DFT results

At the r2SCAN+rVV10 level, the clean MgO(100) surface with an adsorbed Re_4 cluster (most stable of the structures adsorbed flat) shows a shortest Re-Re bond length in the cluster of 2.29 angstrom, a shortest distance to a surface O atom of 2.12 angstrom, a net Bader charge of the cluster of -0.52 e, a cluster-projected net spin moment, Hirshfeld scheme of 1.4 μ_B and a cluster–support adhesion energy, E_adh (gas-phase cluster fixed in the adsorbed geometry as reference, positive for binding) of 4.74 eV.

At the GGA-PBEsol level, Re6 cluster adsorbed on the bare theta-TaN(0001) surface with Ta termination (most stable three-dimensional or standing geometry) shows a shortest Re-Re bond length in the cluster of 2.40 angstrom, a shortest distance to a surface Ta atom of 2.50 angstrom, a net Bader charge of the cluster of -2.27 e, a cluster-projected net spin moment, Hirshfeld scheme of 0.0 μ_B and a cluster–support adhesion energy, E_adh (gas-phase cluster fixed in the adsorbed geometry as reference, positive for binding) of 21.67 eV.

At the RPBE level, a 6-atom Re cluster on Co(0001) (lowest flat-lying form) shows a shortest Re-Re bond length in the cluster of 2.36 angstrom, a shortest distance to a surface Co atom of 2.40 angstrom, a net Bader charge of the cluster of -0.04 e, a cluster-projected net spin moment, Hirshfeld scheme of 1.6 μ_B and a cluster–support adhesion energy, E_adh (gas-phase cluster fixed in the adsorbed geometry as reference, positive for binding) of 14.25 eV.